1. amorphous SiO2 with 4.1 OH per 100 Å² of surface, reaction [CH3O3S]* + MoO2Cl2 → Cl* + [CH3O3S]MoO2Cl at a full inhibitor layer of methanesulfonic acid (bound by MeSO3H + OH* → CH3SO3* + H2O; 3.4 per nm²), less one molecule per cell,, 1.45 nm² of surface per supercell: r²SCAN+rVV10 (remark: not checked against measurements; one patch of a glass that a learned potential made; the slab has a lower form) transition-state energy relative to the separated reactants 0.78 eV, energy barrier with respect to the adsorbed state 1.49 eV, reaction energy to the adsorbed products, relative to the separated reactants -0.45 eV, ΔE_rxn (separated reactants → separated products) 0.45 eV
2. bare (0001) face of ruthenium, reaction [C5H14NSi]* + RuCp2 → C5H5* + [C5H14NSi]Ru(C5H5)* (RuCp2 = bis(cyclopentadienyl)ruthenium) at a full inhibitor layer of (dimethylamino)trimethylsilane (bound by SiMe3(NMe2) → SiC5H14N* + ½ H2; 1.9 per nm²), 1.57 nm² of surface per supercell: optB88-vdW//r²SCAN+rVV10 (remark: not checked against measurements; from a constrained structure, not a true saddle) transition-state energy relative to the separated reactants 2.46 eV, energy barrier with respect to the adsorbed state 3.12 eV